We ran PET-OMat-S (machine-learned potential) on HgZnSnS4 (No. 82) (-1.5% uniaxial strain along [110]) and found that its strain energy is 0.700 meV per atom and its uniaxial stress (tension positive) is -0.587 GPa. We ran GGA-PBEsol on CdZnO2 (No. 115) (-0.75% uniaxial strain along [100]) and found that its strain energy is 0.218 meV per atom and its uniaxial stress (tension positive) is -0.587 GPa.